r²SCAN gives a Zn atom (neighbours O at 1.82, 1.93 and 2.02 Å; nearest metal Zn at 2.54 Å; 3.91 Å from the defect) at an O vacancy holding one H (charge 0; as H on metal; the missing O was bonded to 3 In and 1 Ga; nearest metals Ga at 1.9 Å, In at 2.6 Å, In at 2.6 Å, In at 3.2 Å and Ga at 3.2 Å) in low-density a-InGaZnO4 (ρ = 5.53 g/cm³) (remark: a learned potential made the glass; this form is never the stable one in HSE06) a spin-up minus spin-down s-electron count in the atomic PAW sphere of 0.026 electrons, an α minus β p-electron population in the atom's PAW sphere of 0.051 electrons and a d-orbital spin population in the atom's PAW sphere of 0.026 electrons.